cubic BaF2 in Fm-3m
functional: HSE06@PBE
computed max. energy gap near E_F: 8.844 eV
computed energy gap between occupied and unoccupied states: 8.844 eV
experiment: band gap = 10.59 eV (fluorite, low temperature)

NdB6 in Pm-3m, neutral missing neodymium atom, 28-atom host supercell
functional: DFT (PBEsol)
spin polarization near E_F: 92.15 %
total spin magnetic moment of the cell: 9.82 μ_B
largest single-site spin moment (m_max): 3.038 μ_B

Ta2TiVO8 in Cm
functional: DFT-LDA
average volume per atom: 12.3 Å^3/atom

ordered W0.5Mo0.5S0.5Se1.5 in P3m1, neutral missing molybdenum atom, 24 atoms per supercell, pure elements as reference
functional: PET-OMat-S+D3(BJ) (machine-learned potential)
defect formation energy: 5.47 eV

(010)-oriented PtNiGeSi surface in P2_1/m, thickness t = 7.1 Å
functional: DFT-LDA
remark: doubtful: it includes the strain energy of another functional's geometry
specific surface energy: 1.79 J/m^2

1T-SnSe2, freestanding sheet, number of layers: 1
functional: PBE+D3(BJ)
hole effective mass m_h* harmonically averaged over directions: 0.375 m₀

ScGe2InTe5 in P3m1
functional: rev-vdW-DF2
formation enthalpy: -0.43 eV per atom

VSn2S6 in C2/m, freestanding sheet, number of layers: 1
functional: PBE+D3(BJ)
energy of cleavage: 0.39 J/m^2

SnSi in P63mc
functional: DFT (PBE)
formation enthalpy: 0.16 eV per atom

BPC2 in P2221, (110) surface, 5.7 Å film
functional: DFT (PBEsol)
mean nearest-neighbor separation: 1.595 Å
vertical distance between the film's topmost and bottommost nuclei: 4.936 Å
shortest interatomic distance d_min: 1.482 Å

(001)-oriented monoclinic HfO2 surface, thickness t = 5.3 Å
functional: r2SCAN meta-GGA
electron affinity χ: 2.62 eV
experiment: HfO2 (phase not stated): electron affinity = 2.7 eV

Ca2SnPCl3 in P4/mmm, silicon incorporated on the phosphorus sublattice, sublattice concentration 1/4
functional: DFT (PBEsol)
density of states within about 0.4 eV of the Fermi energy: 0.102 states/eV per atom

SrGa2H2 in P-3m1, neutral missing gallium atom, 30 atoms per supercell, pure elements as reference
functional: PET-MAD-S 1.6 (machine-learned potential)
defect formation energy: 2.26 eV

ordered TlCl0.5Br0.5 in R-3m
functional: PET-MAD-S 1.6 (machine-learned potential)
modulus of rigidity (Hill average): 5.49 GPa
modulus of elasticity (Hill average): 15.05 GPa
elastic stiffness coefficient c11: 27.13 GPa
elastic stiffness coefficient c12: 13.05 GPa
elastic stiffness coefficient c13: 18.40 GPa
elastic stiffness coefficient c33: 22.06 GPa

CuPt-ordered In0.5Al0.5P, tin incorporated on the phosphorus sublattice (next to 3 Al and 1 In), sublattice concentration 1/14
functional: r2SCAN meta-GGA
remark: doubtful: it includes the strain energy of another functional's geometry
substitution energy: 2.55 eV

ordered Ta0.4Nb0.6N in Amm2
functional: r2SCAN meta-GGA
density of states within about 0.4 eV of the Fermi energy: 0.077 states/eV per atom